r2SCAN with HSE06 band edges predicts that ZrSi2 on Si(001), with segregated B (remark: this method failed its lab check) has a φBn of 0.69 eV and a φBp of 0.43 eV.

r2SCAN+rVV10 with HSE06 band edges predicts that a cubic LaS(100) contact on trigonal SrZn2As2(10-11) (remark: this method failed a lab check: a barrier's change between two metals on one substrate) has a φBn of 0.22 eV and a φBp of 0.86 eV.

r2SCAN+rVV10 with HSE06 band edges gives a TaN(10-11) (P-6m2) contact on orthorhombic Tl2BeF4(001) (remark: this method failed a lab check: a barrier's change between two metals on one substrate) a φBn of 1.63 eV and a φBp of 3.44 eV.

r2SCAN with HSE06 band edges predicts that a ScIr/Ge(110) Schottky junction (remark: this method failed its lab check) has a φBn of 0.44 eV and a φBp of 0.22 eV.

r2SCAN with HSE06 band edges predicts that a V/InGaP2(001) Schottky junction (remark: this method failed a lab check: a barrier's change between two contacts on one III–V crystal; this method failed a lab check: a barrier's change between two nitrides or other such compounds on Si or Ge) has a φBn of 0.91 eV and a φBp of 0.82 eV.

r2SCAN with HSE06 band edges predicts that a ScGa/AlN(10-10) Schottky junction (remark: this method failed its lab check) has a φBn of 2.19 eV and a φBp of 3.41 eV.

r2SCAN with hybrid band edges gives the interface between amorphous Ta0.8La0.2O2.3 and Ge (remark: a learned potential made the glass; this method failed its lab check) a CBO (barrier for electrons) of 2.191 eV and a VBO (barrier for holes) of 2.88 eV.

r2SCAN+rVV10 with HSE06 band edges predicts that a cubic LaMg3(111) contact on rhombohedral Tl2O(0001) (remark: this method failed a lab check: a barrier's change between two metals on one substrate) has a φBn of -0.29 eV and a φBp of 1.25 eV.

r2SCAN with HSE06 band edges gives a CrP2/GaN(10-10) Schottky junction (remark: this method failed its lab check) a φBn of 1.01 eV and a φBp of 2.14 eV.

r²SCAN gives the interface of ZrSi2(010) on Si(001) (remark: an idealized interface; this method failed its lab check) an electron SBH of 0.24 eV and a Schottky barrier height for holes of 0.54 eV.

r2SCAN with HSE06 band edges predicts that a LaIr5/ZnO(0001) Schottky junction (remark: this method failed its lab check) has a φBn of -0.27 eV and a φBp of 2.77 eV.

r2SCAN with HSE06 band edges predicts that HfSi on BeTe(001) (remark: this method failed a lab check: a barrier's change between two contacts on one III–V crystal; this method failed a lab check: a barrier's change between two nitrides or other such compounds on Si or Ge) has a φBn of 1.82 eV and a φBp of 0.59 eV.

r2SCAN+rVV10 with HSE06 band edges gives a tetragonal ZrSiSe(001) contact on monoclinic SrSiO3(11-1) (remark: this method failed a lab check: a barrier's change between two metals on one substrate) a φBn of 2.83 eV and a φBp of 3.63 eV.

HSE06 gives Pd_Ni at the NiSi(010)/Si(001) interface (1.69×10¹⁴/cm²) (remark: an idealized interface; the same calculation in r2SCAN failed its lab check) an electron SBH of 0.69 eV and a Schottky barrier height for holes of 0.46 eV.

r2SCAN with HSE06 band edges predicts that PtSn4 on AlAs(110) (remark: this method failed its lab check) has a φBn of 1.00 eV and a φBp of 0.99 eV.

r2SCAN with HSE06 band edges gives NbRh3 on InAlAs2(001) (remark: this method failed its lab check) a φBn of 0.70 eV and a φBp of 0.66 eV.

r2SCAN+rVV10 with HSE06 band edges predicts that a cubic Bi2Ir2O7(110) contact on rhombohedral RbErO2(10-14) (remark: this method failed a lab check: a barrier's change between two metals on one substrate; 4f levels left out) has a φBn of 2.62 eV and a φBp of 2.47 eV.

r2SCAN with HSE06 band edges predicts that a Mo3Os/Ge(111) Schottky junction (remark: this method failed its lab check) has a φBn of 0.62 eV and a φBp of 0.03 eV.

r2SCAN with HSE06 band edges gives a Zr2Rh/SiGe(110) Schottky junction (remark: this method failed its lab check) a φBn of 0.75 eV and a φBp of 0.28 eV.

r2SCAN with HSE06 band edges predicts that PdGa5 on Si(111) (remark: this method failed its lab check) has a φBn of 0.75 eV and a φBp of 0.37 eV.

r2SCAN+rVV10 with HSE06 band edges gives Rh(001) in contact with β-silicon nitride-structured Si3N4(0001) a φBn of 4.18 eV.

r2SCAN with HSE06 band edges gives a Mg/InGaP2(110) Schottky junction (remark: this method failed a lab check: a barrier's change between two contacts on one III–V crystal; this method failed a lab check: a barrier's change between two nitrides or other such compounds on Si or Ge) a φBn of 0.59 eV and a φBp of 1.14 eV.

r2SCAN with hybrid band edges gives amorphous Nb0.8Ho0.2O2.3 on GaN (remark: a learned potential made the glass; this method failed a lab check: barrier for electrons; 4f levels left out) a CBO (barrier for electrons) of 1.054 eV.

r2SCAN+rVV10 with HSE06 band edges gives Pm-3m RuAl(110) on Cmm2 V2MoO8(010) (remark: this method failed a lab check: a barrier's change between two metals on one substrate) a φBn of -0.12 eV and a φBp of 2.06 eV.